Computed values

| crystal | symmetry | case | method | result |
|---|---|---|---|---|
| Rh₄GdB₄ | P4₂/nmc | - | DFT (r2SCAN) | largest atomic moment 7.03 μB; magnetisation 0.80 T; size of the spin polarisation at Fermi level 1 %; lead of parallel spins over the best other order 3 meV per magnetic atom |
| PtYSi₂ | Immm | temperature: 1200 | PET-MAD | mean linear thermal expansion from 300 K to 1200 K in dynamics under a universal potential 11.3 10⁻⁶/K; largest less least expansion among the cell's axes, from 300 K to 1200 K, in dynamics under a universal potential 7.5 10⁻⁶/K |